r2SCAN+rVV10 gives ZrSeS2 (P21/m) a lowest zone-centre optical mode frequency of 65 1/cm and a max. Gamma-point phonon frequency (incl. LO/TO splitting) of 423 1/cm.

r2SCAN+rVV10 predicts that TiSiSe₄ (C2/m) has a lowest zone-centre optical mode frequency of 51 1/cm and a max. Gamma-point phonon frequency (incl. LO/TO splitting) of 453 1/cm.

r2SCAN+rVV10 gives Mg₂TlSbTe₄ (R3̄m) a lowest zone-centre optical mode frequency of -51 1/cm and a max. Gamma-point phonon frequency (incl. LO/TO splitting) of 245 1/cm.

r2SCAN+rVV10 gives MoZn₂O₄F₂ (C2) a lowest zone-centre optical mode frequency of 92 1/cm, a max. Gamma-point phonon frequency (incl. LO/TO splitting) of 889 1/cm and a mean infrared-active phonon frequency of 228 1/cm.

r2SCAN meta-GGA predicts that PdAu2O4 (I41/a) has a lowest zone-centre optical mode frequency of 108 1/cm and a highest Γ-point phonon frequency without LO–TO splitting of 628 1/cm.

r2SCAN+rVV10 predicts that TaKF₆ (P4₂/mcm) has a lowest zone-centre optical mode frequency of -37 1/cm and a max. Gamma-point phonon frequency (incl. LO/TO splitting) of 699 1/cm.

r2SCAN+rVV10 gives ZnLi₂Cl₄ (I4̄2m) a lowest zone-centre optical mode frequency of 87 1/cm, a max. Gamma-point phonon frequency (incl. LO/TO splitting) of 427 1/cm and a mean infrared-active phonon frequency of 186 1/cm.

GGA-PBE gives Ni₃LiH₄ (Pm3̄m) a lowest zone-centre optical mode frequency of 170 1/cm and a highest Γ-point phonon frequency without LO–TO splitting of 1182 1/cm.

r2SCAN+rVV10 predicts that TlLu2CuTe4 (R3m) has a lowest zone-centre optical mode frequency of 29 1/cm and a maximum vibrational wavenumber of 188 1/cm.

r2SCAN+rVV10 gives GaLaN₂ (I4̄2d) a lowest zone-centre optical mode frequency of 130 1/cm, a max. Gamma-point phonon frequency (incl. LO/TO splitting) of 670 1/cm and a mean infrared-active phonon frequency of 202 1/cm.

r2SCAN+D4 predicts that BiTeO₃F (P2₁) has a lowest zone-centre optical mode frequency of 60 1/cm, a max. Gamma-point phonon frequency (incl. LO/TO splitting) of 805 1/cm and a lowest principal static relative permittivity of 17.32.

r2SCAN+D4 predicts that HgIF (Pmmn) has a lowest zone-centre optical mode frequency of -49 1/cm and a max. Gamma-point phonon frequency (incl. LO/TO splitting) of 307 1/cm.